First-principles data

Task: estimate the GGA-PBEsol result for CrAlLa6O2 (Fm-3m) (remark: doubtful: two programs disagree under PBEsol).
Answer: incompressibility 69 GPa